Computed values

Formula & Symmetry & Theory & Frequency of the lowest Γ-point optical mode (negative values denote imaginary frequencies) [cm-1] \\
\hline
Rh2NiGe & P4/mmm, No. 123 & r2SCAN & 99.10 \\